Simulation summary

| compound | space group | system | method | remark | result |
|---|---|---|---|---|---|
| BaGdO2 | R-3m | interstitial H atom | r2SCAN meta-GGA | - | E_b of one added H atom 0.26 eV; relaxation volume of one H interstitial 6.2 Å3; net spin moment change of the simulation cell after inserting one hydrogen atom 0.26 μB |
| SrNiGe3 | I4mm | interstitial H atom | r2SCAN meta-GGA | - | E_b of one added H atom -0.48 eV; relaxation volume of one H interstitial 3.9 Å3; net spin moment change of the simulation cell after inserting one hydrogen atom 0.00 μB |
| Ni13Pd2 | P-1 | interstitial H atom | r2SCAN meta-GGA | - | E_b of one added H atom -0.06 eV; relaxation volume of one H interstitial 2.0 Å3; net spin moment change of the simulation cell after inserting one hydrogen atom -0.56 μB; decrease in total magnetic moment on adding one H atom 0.56 μB |
| LaPd2Ga2 | P4/nmm | interstitial H | r2SCAN meta-GGA | - | E_b of one added H atom 0.00 eV; relaxation volume of one H interstitial 2.7 Å3; net spin moment change of the simulation cell after inserting one hydrogen atom 0.00 μB |
| Zr3C2 | R-3m | interstitial H atom | r2SCAN meta-GGA | - | E_b of one added H atom 1.27 eV; relaxation volume of one H interstitial 0.1 Å3; net spin moment change of the simulation cell after inserting one hydrogen atom 3.4 μB |
| Hf3BN2 | Immm | interstitial H atom | r2SCAN meta-GGA | - | E_b of one added H atom -0.78 eV; relaxation volume of one H interstitial 2.0 Å3; net spin moment change of the simulation cell after inserting one hydrogen atom 0.00 μB |
| MnCo7 | Fm-3m | interstitial H | r2SCAN meta-GGA | - | E_b of one added H atom -0.15 eV; relaxation volume of one H interstitial 2.3 Å3; net spin moment change of the simulation cell after inserting one hydrogen atom -0.14 μB; decrease in total magnetic moment on adding one H atom 0.14 μB |
| SrMgPt | Pnma | interstitial H atom | r2SCAN meta-GGA | - | E_b of one added H atom 0.10 eV; relaxation volume of one H interstitial 8.0 Å3; net spin moment change of the simulation cell after inserting one hydrogen atom 0.00 μB |
| Ba6La2Fe4O15 | Cc | interstitial H atom | r2SCAN+U | - | E_b of one added H atom -0.27 eV; relaxation volume of one H interstitial 4.2 Å3; net spin moment change of the simulation cell after inserting one hydrogen atom -1 μB |
| Fe3Al2Si3 | P-1 | interstitial H | r2SCAN meta-GGA | - | E_b of one added H atom -0.75 eV; relaxation volume of one H interstitial 3.7 Å3; net spin moment change of the simulation cell after inserting one hydrogen atom 1 μB |
| Ti3GaC | Cmcm | interstitial H atom | r2SCAN meta-GGA | - | E_b of one added H atom 0.73 eV; relaxation volume of one H interstitial 0.8 Å3; net spin moment change of the simulation cell after inserting one hydrogen atom 0.00 μB |
| VMoC | P3m1 | interstitial H atom | r2SCAN meta-GGA | - | E_b of one added H atom 0.12 eV; relaxation volume of one H interstitial 2.3 Å3; net spin moment change of the simulation cell after inserting one hydrogen atom 0.00 μB |
| LiGdCu4 | F-43m | interstitial H | r2SCAN meta-GGA | - | E_b of one added H atom 0.17 eV; relaxation volume of one H interstitial 3.3 Å3; net spin moment change of the simulation cell after inserting one hydrogen atom 0.01 μB |
| SrLaPt | Pmmn | interstitial H atom | r2SCAN meta-GGA | in a cell of 12 atoms | E_b of one added H atom 0.57 eV; relaxation volume of one H interstitial -6.7 Å3 |
| LaMg6Sn2 | P4/mmm | interstitial H atom | r2SCAN meta-GGA | - | E_b of one added H atom 0.00 eV; relaxation volume of one H interstitial 2.2 Å3; net spin moment change of the simulation cell after inserting one hydrogen atom 0.00 μB |
| GeAsTe2 | P4/mmm | interstitial H atom | r2SCAN+rVV10 | sensitive to the k-mesh | E_b of one added H atom -0.65 eV |
| Cu4AgZn5 | P4/mmm | interstitial H | r2SCAN meta-GGA | in a cell of 40 atoms | E_b of one added H atom -0.79 eV; relaxation volume of one H interstitial 5.8 Å3 |
| Pr2Pd21P6 | Fm-3m | interstitial H atom | r2SCAN meta-GGA | 4f moments left out | E_b of one added H atom -0.43 eV; relaxation volume of one H interstitial 4.3 Å3; net spin moment change of the simulation cell after inserting one hydrogen atom 0.00 μB |
| Sc3Sb2Te | Immm | interstitial H atom | r2SCAN+rVV10 | - | E_b of one added H atom -0.69 eV; relaxation volume of one H interstitial 4.4 Å3; net spin moment change of the simulation cell after inserting one hydrogen atom 0.00 μB |
| Mg2Cu3Zn | P63/mmc | interstitial H atom | r2SCAN meta-GGA | - | E_b of one added H atom -0.25 eV; relaxation volume of one H interstitial 4.1 Å3; net spin moment change of the simulation cell after inserting one hydrogen atom 0.00 μB |
| Gd4Te7 | P2 | interstitial H atom | r2SCAN meta-GGA | - | E_b of one added H atom -0.88 eV; relaxation volume of one H interstitial 1.6 Å3; net spin moment change of the simulation cell after inserting one hydrogen atom 0.07 μB |
| Hf2ZrN2 | R-3m | interstitial H | r2SCAN meta-GGA | - | E_b of one added H atom 0.94 eV; relaxation volume of one H interstitial 1.2 Å3; net spin moment change of the simulation cell after inserting one hydrogen atom 0.00 μB |
| Zr4N3 | C2/m | interstitial H atom | r2SCAN meta-GGA | - | E_b of one added H atom 0.56 eV; relaxation volume of one H interstitial -0.3 Å3; net spin moment change of the simulation cell after inserting one hydrogen atom 0.00 μB |
| CdZn3Te4 | P-43m | interstitial H | r2SCAN+rVV10 | - | E_b of one added H atom -1.90 eV; relaxation volume of one H interstitial 14.8 Å3; net spin moment change of the simulation cell after inserting one hydrogen atom 1 μB |
| UMg16Al12 | I-43m | interstitial H atom | r2SCAN meta-GGA | - | E_b of one added H atom -0.25 eV; relaxation volume of one H interstitial 2.9 Å3; net spin moment change of the simulation cell after inserting one hydrogen atom 0.03 μB |
| ScAu4 | I4/m | interstitial H atom | r2SCAN meta-GGA | in a cell of 10 atoms | E_b of one added H atom -0.71 eV; relaxation volume of one H interstitial 3.8 Å3 |
| Ti2SiC | P63/mmc | interstitial H | r2SCAN meta-GGA | - | E_b of one added H atom -0.36 eV; relaxation volume of one H interstitial 1.3 Å3; net spin moment change of the simulation cell after inserting one hydrogen atom 0.00 μB |
| CaAu3Ga3 | P21/m | interstitial H atom | r2SCAN meta-GGA | - | E_b of one added H atom -0.30 eV; relaxation volume of one H interstitial 5.9 Å3; net spin moment change of the simulation cell after inserting one hydrogen atom 0.00 μB |
| La3Ni2Zn | P21/c | interstitial H atom | r2SCAN meta-GGA | in a cell of 24 atoms | E_b of one added H atom 0.78 eV; relaxation volume of one H interstitial 5.0 Å3 |
| SrSiO3 | P-1 | interstitial H | r2SCAN meta-GGA | - | E_b of one added H atom -2.36 eV; relaxation volume of one H interstitial 3.9 Å3; net spin moment change of the simulation cell after inserting one hydrogen atom 1 μB |
| Ti3NbC2 | R-3m | interstitial H atom | r2SCAN meta-GGA | - | E_b of one added H atom 0.82 eV; relaxation volume of one H interstitial 0.3 Å3; net spin moment change of the simulation cell after inserting one hydrogen atom 0.00 μB |
| Zr2CoCuSn2 | I-42d | interstitial H | r2SCAN meta-GGA | may include the filling of a band | E_b of one added H atom -0.35 eV |